Simulation summary

formula; case; method; remark; vibrational frequency in the harmonic approximation [cm^-1]
alpha-cristobalite SiO2 (101) surface carrying 4.9 × 10¹⁴ single silanols/cm²; band of the torsion of OH bonded to Si (one mode per cell) at the reacting site after the step Hf-O-H* + HfCl4 → Hf-O-HfCl3* + HCl (earlier: HfCl4 binds at O-H and loses Cl as HCl, then H2O replaces the grafted group's Cl with OH, releasing HCl (three times)), simulation cell of 1.6 nm²; r2SCAN+rVV10; "such values missed their lab check in r2SCAN+rVV10; the product may have lower forms; less sure, as it couples to atoms that were held"; 501